Computed values

crystal	space group	case	method	A_iso(¹³C) [MHz]	¹³C anisotropic hyperfine parameter b (A∥ = a + 2b) [MHz]	Voronoi atomic spin population ρ [electrons]
carbon	Fd-3m, no. 227	substitutional N dopant adjacent to a substitutional Al dopant (N_C–Al_C), charge -1, spin 1/2, about Cs symmetry, nucleus: C with 4 C at 1.53 to 1.55 Å, 2.35 Å from the atom with the most spin, mean of 2 alike	PBEsol on HSE06 geometries	37.8	2.61	0.029
4H-carborundum	-	Sc dopant on a Si site adjacent to an Al dopant on a Si site (Sc_Si–Al_Si), 4H polytype, charge -1, spin 1/2, on the hexagonal site of Si and the quasi-cubic site of Si, about Cs symmetry, nucleus: C with 4 Si at 1.87 to 1.91 Å, 2.81 Å from the atom with the most spin, mean of 2 alike	DD-PBE0 on HSE06 geometries	15.4	6.46	0.058